Calculated properties

With r2SCAN, we obtain for CrZn3Tl2Se4 [P-4m2, no. 115] a net spin moment of 0.44 Bohr magnetons per atom. Calculations on Mg2VO4 [I41/amd, no. 141] with r2SCAN yield a net spin moment of 0.14 Bohr magnetons per atom. With AM05, we obtain for Cu3O4 [Fd-3m, no. 227] (on the lattice of Co3O4) a net spin moment of 0.00 Bohr magnetons per atom. With PW91, we obtain for MnFeIn4O8 [F-43m, no. 216] (+2% biaxial strain in the (001) plane) (remark: not the ground state) a net spin moment of 0.65 Bohr magnetons per atom.